Computed values

monoclinic BiSbS3 (No. 9) / PET-MAD-S 1.6 (machine-learned potential) / enthalpy of formation -0.31 eV per atom